Calculated properties

Within r²SCAN, Cu substituting for Ni at the Σ5 (210)[001] symmetric tilt grain boundary in CsCl-type NiAl (1.36 solute atoms per nm²) is found to have a shortest copper-nickel distance of 2.45 angstrom, a shortest copper-aluminum distance of 2.45 angstrom, a Bader charge of the Cu solute of -1.12 e and a Δδ_n (normal expansion, relative to clean GB) of 0.02 angstrom.